Computed values

PBE predicts that cubic cesium antimonide (-3% uniaxial deformation along [110]) (remark: doubtful) has a harmonic average of the effective mass of holes over crystal directions of 0.695 m0.

PBE gives Li2TaVO6 (R3) a harmonic average of the effective mass of holes over crystal directions of 2.167 m0.

PBEsol gives Ta<sub>3</sub>VO<sub>10</sub> (Pm) a harmonic average of the effective mass of holes over crystal directions of 2.146 m0.

revPBE+D3(BJ) predicts that Mg<sub>5</sub>Se<sub>4</sub>Te (I-4m2) has a harmonic average of the effective mass of holes over crystal directions of 0.700 m0.

PBEsol gives Li<sub>2</sub>SbNbO<sub>6</sub> (R-3) a harmonic average of the effective mass of holes over crystal directions of 2.176 m0, a shear modulus (VRH average) of 99.87 GPa, a VRH-averaged elastic modulus E of 244.6 GPa, a C<sub>11</sub> of 271.3 GPa and a C<sub>12</sub> of 54.40 GPa.

GLLB-SC gives GaAlO<sub>3</sub> (P2<sub>1</sub>) (-0.75% uniaxial deformation along [100]) (remark: doubtful) a harmonic average of the effective mass of holes over crystal directions of 4.638 m0.

PBEsol predicts that open-framework silicon (Si24) ((100)-plane biaxial strain: -1.5%) has a harmonic average of the effective mass of holes over crystal directions of 0.295 m0, an elastic strain energy of 5.972 meV per atom and a ⟨σ<sub>∥</sub>⟩ (tension positive) of -2.982 GPa. Experimentally, unstrained Si (Fd-3m) has a hole mass of 0.5 m_e (density-of-states).

PBEsol gives BaSrZr<sub>2</sub>O<sub>6</sub> (P4/mmm) ((001) plane strained biaxially by +1.5%, remaining dimensions unchanged) (remark: doubtful) a harmonic average of the effective mass of holes over crystal directions of 1.250 m0.

r2SCAN predicts that Hf2ZrTiS8 (I-4) has a harmonic average of the effective mass of holes over crystal directions of 0.556 m0.

PBE predicts that Mg<sub>2</sub>CdHg<sub>2</sub>Te<sub>5</sub> (I-4m2) has a harmonic average of the effective mass of holes over crystal directions of 0.178 m0.

r2SCAN predicts that cesium thallium trichloride (Fm-3m) ((001)-plane biaxial strain: -2%) has a harmonic average of the effective mass of holes over crystal directions of 0.555 m0, an elastic strain energy of 4.985 meV per atom and a ⟨σ<sub>∥</sub>⟩ (tension positive) of -1.074 GPa.

PBE gives an isolated sheet of Sn<sub>3</sub>Se<sub>5</sub>S (in-plane ε<sub>xx</sub> = ε<sub>yy</sub> = +2%) a harmonic average of the effective mass of holes over crystal directions of 0.452 m0, an elastic strain energy of 7.141 meV per atom and a mean in-plane stress (σ<sub>xx</sub> + σ<sub>yy</sub>)/2 (negative in compression) of 1.375 N/m.